{"formula": "KLaFe2O6", "sg": "P4/mmm, no. 123", "case": "neutral lanthanum antisite on the potassium site (La_K), 40-atom supercell", "xc": "HSE", "electronic density of states near the Fermi level (within about 0.4 eV) [states/eV per atom]": 0.091, "DOS spin polarization near EF [%]": 100, "max. atomic spin moment ms [μB]": 3.742}
{"formula": "Sr3Au2Sn2Pb2", "sg": "Cm", "xc": "HSE", "electronic density of states near the Fermi level (within about 0.4 eV) [states/eV per atom]": 0.327, "mixing energy relative to Sr3Au2Sn4 and Sr3Au2Pb4 in the C2/m structure [meV atom⁻¹]": 1.586}
{"formula": "TaWS2Se2", "sg": "P3m1, no. 156", "case": "neutral tantalum vacancy defect (Vac_Ta), 24-atom supercell", "xc": "rev-vdW-DF2", "electronic density of states near the Fermi level (within about 0.4 eV) [states/eV per atom]": 0.276}
{"formula": "Mg4LaCu", "sg": "P-62m", "xc": "r2SCAN+D3(BJ)", "electronic density of states near the Fermi level (within about 0.4 eV) [states/eV per atom]": 0.600}
{"formula": "Er2RuAu3Sn2", "sg": "P-4m2", "xc": "r²SCAN", "electronic density of states near the Fermi level (within about 0.4 eV) [states/eV per atom]": 0.942, "DOS spin polarization near EF [%]": -53.01, "max. atomic spin moment ms [μB]": 2.823}
{"formula": "Sc4O5", "sg": "I4/m, no. 87", "case": "neutral hydrogen in an interstitial position (H_i), 36-atom supercell", "xc": "GGA-PBEsol", "electronic density of states near the Fermi level (within about 0.4 eV) [states/eV per atom]": 0.283}
{"formula": "W3Mo5", "sg": "P4mm", "xc": "HSE", "electronic density of states near the Fermi level (within about 0.4 eV) [states/eV per atom]": 0.407}
{"formula": "In3Sn5", "sg": "Pmmm", "case": "neutral In vacancy (next to 4 In and 8 Sn), 32-atom cell", "xc": "r²SCAN", "electronic density of states near the Fermi level (within about 0.4 eV) [states/eV per atom]": 0.493}
{"formula": "MnFe6CoB4", "sg": "Cmm2", "xc": "GGA-PBEsol", "electronic density of states near the Fermi level (within about 0.4 eV) [states/eV per atom]": 0.944, "DOS spin polarization near EF [%]": 3.54, "max. atomic spin moment ms [μB]": 1.838}
{"formula": "famatinite-type Cu3AsSe4", "xc": "GGA-PBEsol", "electronic density of states near the Fermi level (within about 0.4 eV) [states/eV per atom]": 0.400}
{"formula": "MgRu6As4", "sg": "P-6m2, no. 187", "xc": "GGA-PBEsol", "electronic density of states near the Fermi level (within about 0.4 eV) [states/eV per atom]": 0.645}
{"formula": "Ti7Co3", "sg": "P6_3mc, no. 186", "case": "neutral titanium vacancy defect (Vac_Ti) (site 2 of 3), 40-atom supercell", "xc": "r²SCAN", "electronic density of states near the Fermi level (within about 0.4 eV) [states/eV per atom]": 1.154}
{"formula": "Ru3Co4Ge2Si2", "sg": "P3m1, no. 156", "xc": "vdW-DF2", "electronic density of states near the Fermi level (within about 0.4 eV) [states/eV per atom]": 1.038, "DOS spin polarization near EF [%]": -13.56, "max. atomic spin moment ms [μB]": 1.129}
{"formula": "L12 TiPt3", "sg": "Pm-3m", "case": "Pb substituting for Pt, 1 in 24", "xc": "BEEF-vdW", "electronic density of states near the Fermi level (within about 0.4 eV) [states/eV per atom]": 0.992}
{"formula": "LaZnSi", "sg": "P-6m2, no. 187", "case": "lithium replacing zinc (Li_Zn), 1 out of 8", "xc": "r²SCAN", "electronic density of states near the Fermi level (within about 0.4 eV) [states/eV per atom]": 0.598}
{"formula": "Ca2Au3InAl4", "sg": "P-4m2, no. 115", "case": "neutral interstitial indium (In_i), 30-atom supercell", "xc": "GGA-PBEsol", "electronic density of states near the Fermi level (within about 0.4 eV) [states/eV per atom]": 0.371}